## AlSiP [No. 156], -1.5% biaxial strain in the (0001) plane
PBEsol+D3(BJ) results
mean atomic volume: 19.6 Å^3/atom